DFT results

Crystal  Space group  System  Theory  Remark  Result
GaInO4Zn  P2/m  complex of lithium replacing zinc and the fluorine interstitial, ordered-cation model, ground-state structure for each q  HSE06  the supercell may bias an open shell's anisotropy; not checked against measurements  hydrostatic strain-induced shift in formation energy for charge state q = -1 at ΔV/V = -1.5%, with E_F at the valence band maximum 106 meV; hydrostatic strain-induced shift in formation energy for charge state q = -1 at ΔV/V = +1.5%, with E_F at the valence band maximum -118 meV; strain-induced shift in formation energy under -2% in-plane biaxial strain on (001), q = -1, E_F = E_VBM 433 meV; strain-induced shift in formation energy under +2% in-plane biaxial strain on (001), q = -1, E_F = E_VBM -442 meV; formation energy relative to the unstrained crystal at -1% strain under [100] uniaxial stress, charge -1, Fermi energy at the valence band edge 66 meV; formation energy relative to the unstrained crystal at +1% strain under [100] uniaxial stress, charge -1, Fermi energy at the valence band edge -64 meV
bilayer of WSSe (S-W-Se from the bottom) on WSSe (Se-W-S from the bottom) midway between AbA BcB and AbA CaC stacking  -  stacking read from the bottom up, capitals denote anions, electrostatically doped in a symmetric double-gate geometry, carrier temperature 300 K, ions clamped  LDA  not checked against measurements  electronic free energy minus that of the AbA BcB-stacked structure, both doped with 3×10¹³ electrons per square centimeter 19.19 meV per unit cell
Si(nPr)(OMe)3 adsorbed on Si(100)-(2×1), with one OH and one H on each dimer, and every OH on the same side of the row  -  molecular adsorbate, areal density 0.42 nm⁻²  RPBE-D3//r2SCAN+rVV10  not checked against measurements  E_slab+ads − E_slab − E_ads,free -0.74 eV
α-cristobalite SiO2(101) with 4.9 single silanols per nm²  -  band of the O-C stretch of CH3 bonded to O (the 2nd highest in wavenumber of 3 such; one mode per cell) at the reacting site after the step O-H* + Hf(OMe)4 → O-Hf(OMe)3* + MeOH, 1.6 nm² cell  rev-vdW-DF2  such values missed their lab check in r2SCAN+rVV10; the product may have lower forms  ν̃_harm 1082 cm⁻¹
near-interface Al_Ga plus H in an a-Al2O3/a-InGaZnO4 stack  -  depth in a-InGaZnO4 = 6.3 Å, relative to interface 1  r²SCAN  one site in one model; this method missed its lab check  bond length O-H (q = +1) 0.988 Å; harmonic O–H stretching wavenumber in charge state +1 3279 cm⁻¹; anharmonic O-H stretch LVM frequency, charge state +1 2966 cm⁻¹; harmonic O–D stretching frequency, charge state +1 2387 cm⁻¹; anharmonic O-D stretching frequency, charge state +1 2223 cm⁻¹
free pair of neutral sulfur and niobium atoms  -  lowest-energy electronic solution found, interaction potential in units of the bare nucleus–nucleus Coulomb energy  scalar-relativistic r2SCAN  not checked against measurements  screening function Φ(R = 0.5 Å) 0.0649; screening function Φ(R = 0.6 Å) 0.0446; screening function Φ(R = 0.7 Å) 0.0322; screening function Φ(R = 0.8 Å) 0.0236; screening function Φ(R = 0.9 Å) 0.0170; screening function Φ(R = 1 Å) 0.0120
cyclo[C(CH2CH3)CH2CH2CH2CH] adsorbed on Si-terminated NiSi2(111)  -  -  rev-vdW-DF2  -  adsorption zero-point energy difference, adsorbed minus free state 0.02 eV; net adsorbate charge (Bader partitioning of the electron density) -1.10 e; ΔΦ upon adsorption (1 adsorbate per 1.15 nm²) -0.50 eV; highest harmonic wavenumber of the adsorbate 3009 cm⁻¹
substitutional Mn on the Al site at the metastable variant of the Σ5 (310)[001] symmetric tilt grain boundary in θ-CuAl2  -  solute at the Al site with the most free volume, 1 atom per 0.91 nm²  r²SCAN  not checked against measurements  E_seg vs. substitutional solute in bulk CuAl2 (E_seg < 0: segregation favored) -0.01 eV
the gas-phase ion-pair formation e⁻ + MnBr(CO)3 → MnBr(CO)2⁻ + CO⁺ + e⁻  -  -  ωB97M-V//ωB97X-D3(BJ)  not checked against measurements; the double hybrid and the other functionals disagree; a ground state's spin is unsure; spin-contaminated  0 K thermochemical threshold energy 13.15 eV
amorphous HfO2 network  -  reaction Hf-O + HBr → Hf-Br + H-O of one molecule with one Hf-O bond, one typical site: 2.26 Å bond, attacked Hf with 7 O neighbors, leaving O with 4 Hf neighbors, angles to the bond 103°, 114° and 137°  r2SCAN+rVV10  a learned potential made the glass; other bonds change too; the molecule falls apart with no barrier; includes a lasting rearrangement of the glass  ΔE_ZPE for the reaction (starting from the free gas and the empty glass) 0.19 eV
monoclinic Ga2O3  -  beryllium replacing gallium, tetrahedrally coordinated Ga site, charge state -1, free-carrier scattering neglected, defect concentration 1 × 10²⁰ cm⁻³  r2SCAN + T-matrix and Boltzmann transport  this method missed its lab check on dopants that give free carriers; the change in the bonds probably reaches beyond the atoms calculated  mode-averaged phonon scattering rate at 1.5 THz due solely to defect-induced mass disorder 0.28 ns⁻¹; mode-averaged phonon scattering rate at 2 THz due solely to defect-induced mass disorder 0.94 ns⁻¹; mode-averaged phonon scattering rate at 3 THz due solely to defect-induced mass disorder 4.1 ns⁻¹; mode-averaged phonon scattering rate at 4 THz due solely to defect-induced mass disorder 16 ns⁻¹; mode-averaged phonon scattering rate at 6 THz due solely to defect-induced mass disorder 45 ns⁻¹
H interstitial near the amorphous Al2O3/amorphous SiO2 interface  -  distance to interface 1 = 2.1 Å, in a-Al2O3, CN(O) = 1 at q = +1, CN(Al) = 2 at q = -1, E_F - E_VBM(a-Al2O3) = 0, μ referenced to H2 molecules  HSE06  one site in one model; its depth differs with its charge; not checked against measurements  E_f (q = +1) -2.38 eV; E_f (q = -1) 4.48 eV
elementary step CH2C* → CHC* + H* on the Ru/Si-terminated (110) surface of RuSi in the CsCl structure type  -  -  optB88-vdW//rev-vdW-DF2  the same calculation in rev-vdW-DF2 missed its lab check  forward barrier E_a,fwd, referenced to the adsorbed reactant 1.54 eV
GaN  -  molybdenum replacing gallium, net spin moment: 0 μB for charge +3, 1 μB for charge +2  HSE06 + one-dimensional multiphonon theory  other routes probably dominate; the repulsion is overstated; such values missed their lab check badly, and real capture can be far faster  direct non-radiative multiphonon capture cross-section for holes at 300 K, defect initially in charge state +2 3.5e-22 cm²; direct non-radiative multiphonon capture cross-section for holes at 150 K, defect initially in charge state +2 1.8e-23 cm²; direct non-radiative multiphonon capture cross-section for holes at 450 K, defect initially in charge state +2 1.4e-21 cm²; direct multiphonon rate coefficient for hole capture at T = 300 K into the defect with initial charge q = +2 3.5e-15 cm³/s; thermal activation energy of σ_p near 300 K, hole capture by the defect in charge state +2 0.10 eV
Rh(CH3)(CO)2* fragmentation step giving Rh(CO)2* + CH3* on a RhAl(110) slab with an Al/Rh mixed termination  -  -  RPBE//rev-vdW-DF2  -  forward barrier E_a,fwd, referenced to the adsorbed reactant 0.65 eV
CH3CH(CH3)OH on the (111) surface of iridium  -  -  detailed balance with unit sticking on r2SCAN+rVV10//rev-vdW-DF2  the same calculation in rev-vdW-DF2 missed its lab check on binding energies  log10 of the thermal desorption rate constant k_des in s⁻¹ at 200 °C 5.7; log10 of the thermal desorption rate constant k_des in s⁻¹ at 300 °C 7.6; log10 of the thermal desorption rate constant k_des in s⁻¹ at 400 °C 8.9